DFT results

r²SCAN run on BaSrMgSn (F-43m) finished: CIELAB lightness L* = 80, a* (CIELAB colour) = -3, b* value = -8, C* (CIELAB color) = 8
r²SCAN run on Ba2Mg6ZnIn (R-3m) finished: CIELAB lightness L* = 84, a* (CIELAB colour) = 1, b* value = 0.00, C* (CIELAB color) = 1
r²SCAN run on ZrN (P63/mmc) finished: CIELAB lightness L* = 63, a* (CIELAB colour) = 9, b* value = 4, C* (CIELAB color) = 10
r²SCAN run on CaCu4Ag8 (I4/mmm) finished: CIELAB lightness L* = 89, a* (CIELAB colour) = 2, b* value = 15, C* (CIELAB color) = 15
r²SCAN run on Ag2Se (Cmcm) finished: CIELAB lightness L* = 67, a* (CIELAB colour) = 2, b* value = -4, C* (CIELAB color) = 5
r²SCAN run on Li3Mg13 (Amm2) finished: CIELAB lightness L* = 95, a* (CIELAB colour) = 0.00, b* value = -1, C* (CIELAB color) = 1
r2SCAN+rVV10 run on CaSb2 (Cmcm) finished: CIELAB lightness L* = 78, a* (CIELAB colour) = 6, b* value = 7, C* (CIELAB color) = 9
r²SCAN run on YZn11Ga (C2/m) finished: CIELAB lightness L* = 87, a* (CIELAB colour) = -2, b* value = -2, C* (CIELAB color) = 2
r2SCAN+rVV10 run on InSn2Sb3 (I4/mmm) finished: CIELAB lightness L* = 92, a* (CIELAB colour) = -1, b* value = 0.00, C* (CIELAB color) = 1
r²SCAN run on La3Pd7Au2 (R-3m) finished: CIELAB lightness L* = 79, a* (CIELAB colour) = 0.00, b* value = 1, C* (CIELAB color) = 1
r²SCAN run on Mg2IrPt (Fm-3m) finished: CIELAB lightness L* = 86, a* (CIELAB colour) = -1, b* value = 7, C* (CIELAB color) = 7
r²SCAN run on TiNb2Ir3 (Cmmm) finished: CIELAB lightness L* = 80, a* (CIELAB colour) = -1, b* value = -4, C* (CIELAB color) = 4
r²SCAN run on BaMgAg3 (P63/mmc) finished: CIELAB lightness L* = 86, a* (CIELAB colour) = 0.00, b* value = -1, C* (CIELAB color) = 1
r²SCAN run on TiPd12Sb3 (P4/mmm) finished: CIELAB lightness L* = 83, a* (CIELAB colour) = 1, b* value = 3, C* (CIELAB color) = 3
r²SCAN run on Y2CuIn (P4/mmm) finished: CIELAB lightness L* = 76, a* (CIELAB colour) = 2, b* value = 0.00, C* (CIELAB color) = 2
r²SCAN run on La4Ge2C (Cmce) finished: CIELAB lightness L* = 71, a* (CIELAB colour) = 1, b* value = -2, C* (CIELAB color) = 2